First-principles data

TaMo4 (I4/m) (under biaxial strain of +3.6% in the (001) plane) was studied in OFR2, where its volume equals 16.6 Å³/atom.

SrPb2S3 (P-3m1) was studied in hybrid DFT (HSE06), where its calculated smallest direct gap equals 1.787 eV.

Within PET-OMAD-S (machine-learned potential), SnHgS2 (R3m) is found to have a formation energy of -0.26 eV/atom.

InAl3As4 (Pmm2) was studied in DFT-PBEsol, where its lowest optical phonon at the zone centre (negative if imaginary) equals 58.39 cm⁻¹.

Li2Ba2ZrS5 (C2/m) was studied in PET-MAD-S 1.6 (machine-learned potential) (remark: without LO-TO splitting), where its highest zone-center phonon equals 460 cm-1.

Within DFT-PBEsol, BaAl2Se4 (Ama2) is found to have a formation energy of -1.20 eV/atom.

AlB2P3 (P3m1) (pressurized to 8 GPa) was studied in DFT (r2SCAN), where its change in volume equals -5.593 %.

Ta2Pt (I4/mmm) was studied in hybrid DFT (HSE06), where its lowest optical phonon at the zone centre (negative if imaginary) equals 101.0 cm⁻¹.

Within DFT (r2SCAN), Sr2CdAsSb (Cmc21) (+1.5% biaxial strain in the (010) plane, other dimensions held) is found to have an energy relative to the unstrained cell of 4.281 meV/atom and a mean in-plane stress, positive in tension of 1.401 GPa.

Within DFT (LDA), Rb2MgHgF6 (Fm-3m) is found to have a volume of 14.8 Å³/atom.

Within rev-vdW-DF2, CaPdP (P6_3/mmc) is found to have a density of states within about 0.2 eV of the Fermi level of 0.644 states/eV per atom.

MnCr2Se4 (P-1) (under biaxial strain of -3% in the (001) plane) was studied in SCAN+rVV10, where its magnetic moment equals 0.00 μB/atom.

Within PET-MAD-S 1.6 (machine-learned potential), Ba3Lu2O6 (I4/mmm) is found to have a lowest optical phonon at the zone centre (negative if imaginary) of 57.20 cm⁻¹.

When RbN3 (I4/mcm) is measured, the formation enthalpy is -0.29 kJ/mol. RbN3 (P4/mmm) was studied in DFT (LDA), where its formation energy equals -0.37 eV/atom.

Within DFT-PBEsol, Ga4NP2As (I-42m) (+5.4% shear strain between [110] and [001]) (remark: without LO-TO splitting) is found to have a highest zone-center phonon of 548 cm-1.

SrCa3Ag (Pm-3m) was studied in DFT-PBEsol, where its volume equals 39.5 Å³/atom.

Within vdW-DF3-opt2, LaMg6In2 (P4/mmm) is found to have a formation energy of -0.18 eV/atom.

ZrPtPdMg (F-43m) was studied in rSCAN, where its density of states within about 0.2 eV of the Fermi level equals 0.585 states/eV per atom and its mean Fermi velocity equals 5.802 10⁵ m/s.

wurtzite BeTe (P6_3mc) was studied in rSCAN, where its energy relative to the zinc blende structure equals 6.74 meV/atom.

Experiment gives unstrained TiO2 (anatase, I41/amd) a smallest direct gap of 3.5 eV. Within hybrid DFT (HSE06), TiO2 (Pna2_1) (ε_[010] = +1%, uniaxial) is found to have a calculated smallest direct gap of 4.949 eV.

Within DFT (r2SCAN), V5Pb (Cmmm) is found to have a density of 8.614 g/cm³, a mean distance to the nearest neighbour of 2.549 Å, a lattice constant a of 4.404 Å, a lattice constant b of 12.51 Å, a lattice constant c of 3.232 Å and a mean distance from the Pb site to its 14 nearest neighbours of 2.908 Å.

PdNi4Zn5 (P4/mmm) was studied in DFT-PBEsol, where its bulk modulus equals 172 GPa.

Within DFT-PBEsol, Sc2CuSi2 (P4/mbm) (in the Sc2AgSi2 lattice) is found to have a density of states within about 0.2 eV of the Fermi level of 0.523 states/eV per atom.

Ta2CuRuNi2Ga2 (C222) was studied in hybrid DFT (HSE06), where its volume equals 13.7 Å³/atom.

Mg2C3 (C2/m) (+1.2% uniaxial strain along [001]) was studied in DFT-PBEsol, where its energy relative to the unstrained cell equals 0.345 meV/atom and its uniaxial stress, positive in tension equals 0.911 GPa.

Pb5S2Se3 (Immm) was studied in DFT (LDA) (remark: doubtful: the gap is so narrow that the bands may be inverted), where its electron effective mass equals 0.11 m_e.

Within mBEEF, Sn2SeS3 (R-3m) is found to have an energy of mixing from SnS2 and SnSe2 in the Fd-3m structure of 2.181 meV/atom.

Within hybrid DFT (HSE06), HfTiCN (I4_1md) is found to have a lowest optical phonon at the zone centre (negative if imaginary) of 177.1 cm⁻¹.

RhPt3 (Pm-3m) was studied in WC, where its density of states within about 0.2 eV of the Fermi level equals 1.837 states/eV per atom.

TiMnTe4 (P-3m1) (pressurized to 2 GPa) was studied in hybrid DFT (HSE06), where its calculated band gap equals 0.00 eV.

Within DFT (r2SCAN), Mg2La2Au2Si3Ge (C2) is found to have a lowest optical phonon at the zone centre (negative if imaginary) of 62.45 cm⁻¹.

Within hybrid DFT (HSE06), Pb3ZnSTe3 (R3m) (remark: doubtful: this method may have relaxed the cell to another structure than the given one) is found to have a calculated band gap of 0.65 eV.